First-principles data

According to PW6B95-D3(BJ)//ωB97X-D3(BJ), the gas-phase protolysis of the tantalum complex Ta(N(CH3)2)5 by CH3OH to give Ta(N(CH3)2)4(CH3O) + HN(CH3)2 (remark: the same calculation in ωB97M-V missed its lab check on activation energies) has an enthalpy barrier at 298 K with respect to the free reactants on the singlet potential energy surface of -20.6 kJ mol⁻¹. At the PW6B95-D3(BJ)//ωB97X-D3(BJ) level, the gas-phase oxidative-addition pathway from IrCl(CO)3 + HI to IrHClI(CO)3 (remark: the same calculation in ωB97M-V missed its lab check on activation energies) shows an enthalpy barrier at 298 K with respect to the free reactants on the singlet potential energy surface of 25.6 kJ mol⁻¹. At the PBE0-D3(BJ)//ωB97X-D3(BJ) level, the gas-phase protolysis Ti(NH2)I3 + NH3 → Ti(NH2)2I2 + HI (remark: the same calculation in ωB97M-V missed its lab check on activation energies; the saddle lies below the separated products) shows an enthalpy barrier at 298 K with respect to the free reactants on the singlet potential energy surface of 37.4 kJ mol⁻¹. According to CCSD(T)//ωB97X-D3(BJ), the gas-phase proton-transfer reaction VCl4 + N2H4 → V(NH2NH)Cl3 + HCl (remark: the same calculation in ωB97M-V missed its lab check on activation energies; its basis overbinds saddles with such heavy atoms, so the barrier is probably too low) has an activation enthalpy ΔH‡ at 298 K for the doublet pathway from isolated reactants of -22.7 kJ mol⁻¹. According to r²SCAN-D4//ωB97X-D3(BJ), the gas-phase protolysis RhCl3F3 + HCl → RhCl4F2 + HF (remark: the same calculation in ωB97M-V missed its lab check on activation energies; a ground state's spin is unsure; a species has a lower, rearranged form) has an enthalpy of activation at 298 K relative to the separated reactants on the quartet path of 23.0 kJ mol⁻¹. According to ωB97M-V//ωB97X-D3(BJ), the gas-phase proton-transfer reaction Ta(CH3)3Cl2 + CH3CH2OH → Ta(CH3CH2O)(CH3)3Cl + HCl (remark: this method missed its lab check on activation energies) has an enthalpy barrier at 298 K with respect to the free reactants on the singlet potential energy surface of 12.7 kJ mol⁻¹. At the ωB97M-V//ωB97X-D3(BJ) level, the gas-phase proton-transfer reaction Sn(CH3)4 + CH3OH → Sn(CH3O)(CH3)3 + CH4 (remark: this method missed its lab check on activation energies) shows an enthalpy barrier at 298 K with respect to the free reactants on the singlet potential energy surface of 130.4 kJ mol⁻¹. At the r²SCAN-D4//ωB97X-D3(BJ) level, the gas-phase proton-transfer reaction Al(CH3O)(CH3)2 + CH3OH → Al(CH3O)2(CH3) + CH4 (remark: the same calculation in ωB97M-V missed its lab check on activation energies) shows an enthalpy barrier at 298 K with respect to the free reactants on the singlet potential energy surface of -33.7 kJ mol⁻¹.